Computed values

| Compound | Symmetry | Functional | Remark | Energy of mixing ΔE_mix (reference states: W2MoSi6 and W2MoGe6, both in space group C222) [meV per atom] |
|---|---|---|---|---|
| W2MoSi4Ge2 | C2 | PBE | - | 35.83 |
| MoW2Si3Ge3 | C2 | PBE0 | doubtful: it includes the strain energy of another functional's geometry | 29.18 |